| crystal | symmetry | case | method | result |
|---|---|---|---|---|
| Mo$_{2}$N | I4$_{1}$/amd, No. 141 | diffusion of interstitial Fe | optB86b-vdW on r2SCAN geometries | μ(Fe) at the transition state 0 μB |
| ScAl | Pm-3m | Fe migration by the vacancy mechanism, on Al's site, paired with a vacancy of Al | RPBE on r2SCAN geometries | magnetic moment of Fe in the lowest-energy state 1.42 μB |
| Ta$_{2}$C | P$\bar{3}$m1, No. 164 | Fe diffusing by the vacancy mechanism, substituting for Ta, as a complex with a vacant Ta site | PBEsol on r2SCAN geometries | magnetic moment of Fe in the lowest-energy state 1.82 μB |
| Ti$_{2}$N | P4$_{2}$/mnm, No. 136 | Fe at the Ti position | PBEsol on r2SCAN geometries | μ(Fe) 1.44 μB |
| RhSi | Pnma, No. 62 | Fe diffusing by the vacancy mechanism, Rh-site species + V_Rh pair, cell setting with b < a < c | RPBE on r2SCAN geometries | μ(Fe) at the transition state 1.38 μB |
| Ti2AlC | P63/mmc | interstitial Fe | PBEsol on r2SCAN geometries | μ(Fe) 1.10 μB |